First-principles data

According to GGA-PBE, Ru$_{2}$Nb$_{3}$C$_{2}$N$_{3}$ (Amm2) (lattice parameters set to Ta$_{2}$Nb$_{3}$C$_{2}$N$_{3}$ values) has an avg. NN distance r$_{NN}$ of 2.227 Å and a mean Ru-site bond distance (CN = 6) of 2.237 Å.